First-principles data

amorphous SiO2 surface bearing 4.1 OH groups per nm², full inhibitor layer of phenylphosphonic acid (bound by PhPO3H2 + OH* → PC6H6O3* + H2O), 1.45 nm² supercell, coverage of 3.4 molecules/nm²; r²SCAN+rVV10 (remark: this method missed its lab check on layers' densities and losses; one patch of a glass that a learned potential made; the slab has a lower form); average energy change of the reaction per molecule: -0.78 eV; adsorption reaction energy of the weakest-bound molecule in the layer (negative = exothermic): -0.49 eV
bare (100) face of TiN, full inhibitor layer of hexafluoroacetylacetone (enol) (bound by Hhfac → C5HO2F6* + ½ H2), 1.78 nm² supercell, coverage of 2.8 molecules/nm²; optB88-vdW//r²SCAN+rVV10 (remark: r2SCAN+rVV10 missed its lab check on layers' densities and losses; its electronic state is in doubt; the full layer is bonded otherwise than a lone molecule); average energy change of the reaction per molecule: -2.74 eV; adsorption reaction energy of the weakest-bound molecule in the layer (negative = exothermic): -2.04 eV
bare Mo(110), full inhibitor layer of 3-hexyne (bound by hexyne → C6H9* + ½ H2), 1.54 nm² cell, 3.3 molecules per nm²; RPBE//r²SCAN+rVV10 (remark: r2SCAN+rVV10 missed its lab check on layers' densities and losses); average energy change of the reaction per molecule: -1.20 eV; adsorption reaction energy of the weakest-bound molecule in the layer (negative = exothermic): 0.04 eV
bare Ru(0001) slab, full inhibitor layer of butylamine (bound by BuNH2 → C4H10N* + ½ H2), 1.57 nm² supercell, coverage of 2.5 molecules/nm²; r²SCAN+rVV10 (remark: this method missed its lab check on layers' densities and losses); average energy change of the reaction per molecule: -1.12 eV; adsorption reaction energy of the weakest-bound molecule in the layer (negative = exothermic): -0.84 eV
amorphous HfO2 surface bearing 6.7 OH groups per nm², full inhibitor layer of butyltrihydroxysilane (bound by Si(nBu)(OH)3 + OH* → SiC4H11O3* + H2O), 1.19 nm² supercell, coverage of 4.2 molecules/nm²; r²SCAN+rVV10 (remark: this method missed its lab check on layers' densities and losses; one patch of a glass that a learned potential made; sensitive to the site; some protons have moved); average energy change of the reaction per molecule: -1.06 eV; adsorption reaction energy of the weakest-bound molecule in the layer (negative = exothermic): -0.55 eV
bare Cu(111), full inhibitor layer of iodoethane (bound by EtI → C2H5* + I*), 1.48 nm² cell, 2.7 molecules per nm²; r²SCAN+rVV10 (remark: this method missed its lab check on layers' densities and losses); average energy change of the reaction per molecule: -1.92 eV; adsorption reaction energy of the weakest-bound molecule in the layer (negative = exothermic): -1.98 eV
amorphous Si3N4 with 4.3×10¹⁴ cm⁻² NH2 and 4.3×10¹⁴ cm⁻² NH, full inhibitor layer of 1-octanethiol (bound by OctSH + NH2* → C8H17S* + NH3), 1.16 nm² supercell, coverage of 3.4 molecules/nm²; HSE06-D3(BJ)//r²SCAN+rVV10 (remark: r2SCAN+rVV10 missed its lab check on layers' densities and losses; one patch of a glass that a learned potential made; the slab has a lower form; this layer may not form); average energy change of the reaction per molecule: -0.68 eV; adsorption reaction energy of the weakest-bound molecule in the layer (negative = exothermic): -0.69 eV